DFT results

| formula | space group | functional | result |
|---|---|---|---|
| tetragonal ordered AlP$_{0.8}$As$_{0.2}$ | I-4 | GFN1-xTB (tight binding) | Hill shear modulus 36.47 GPa; Young's modulus E in the Hill approximation 93.16 GPa; elastic tensor component C$_{11}$ 110.0 GPa; elastic tensor component C$_{12}$ 45.30 GPa; elastic tensor component C$_{13}$ 53.71 GPa; elastic tensor component C$_{33}$ 102.0 GPa |
| hexagonal ordered W$_{0.5}$Mo$_{0.5}$Te$_{2}$ | P-6m2 | rev-vdW-DF2 | Hill shear modulus 32.02 GPa; Young's modulus E in the Hill approximation 75.91 GPa; elastic tensor component C$_{11}$ 129.6 GPa; elastic tensor component C$_{12}$ 28.64 GPa; elastic tensor component C$_{13}$ 11.83 GPa |
| cubic sodium bismuthide | Fm-3m | DFT-PBE | Hill shear modulus 9.25 GPa; Young's modulus E in the Hill approximation 23.93 GPa; elastic tensor component C$_{11}$ 22.24 GPa; elastic tensor component C$_{12}$ 17.80 GPa; elastic tensor component C$_{44}$ 21.37 GPa; ν$_{H}$ 0.293 |
| orthorhombic CaSrHf$_{2}$O$_{6}$ | Pmm2 | DFT-PBE | Hill shear modulus 56.38 GPa; Young's modulus E in the Hill approximation 148.5 GPa; ν$_{H}$ 0.317; polycrystalline longitudinal sound velocity 5.583 km s⁻¹; polycrystalline shear wave velocity 2.891 km s⁻¹ |